First-principles data

Crystal & Symmetry & Case & Functional & Remark & Result \\
\hline
Ga$_{3}$In$_{5}$S$_{3}$Se$_{5}$ & Pm & (001) biaxial strain, ε = +3% & PBE+D3 & - & energy difference ΔE with respect to the unstrained lattice 11.90 meV/atom; average in-plane stress (tensile positive) 2.143 GPa \\
Ge$_{3}$HfN$_{8}$Si$_{2}$ & Pm & - & PET-MAD-S 1.6 (machine-learned potential) & without LO-TO splitting & highest Γ-point phonon frequency 1005 1/cm \\
NbReS$_{2}$Se$_{2}$ & R3m & - & PBE+D3(BJ) & - & volumetric mass density 7.473 g/cm3; mean NN distance 2.467 angstrom; lattice parameter a 3.314 angstrom; c lattice constant 35.12 angstrom; mean Nb-site bond distance (CN = 6) 2.518 angstrom \\
Ti4Si3C & Fmmm & - & r²SCAN & - & density of states N(E) averaged over approximately E$_{F}$ ± 0.2 eV 0.450 states/eV per atom \\